r2SCAN gives Al solute atom at the Σ9 (221) symmetric tilt grain boundary about the [1-10] axis in body-centred cubic Mo (energetically preferred interstitial position, 0.89 nm² of boundary area per solute atom) (remark: this method missed its lab check) an E_seg vs. substitutional solute in bulk Mo (E_seg < 0: segregation favored) of -0.15 eV.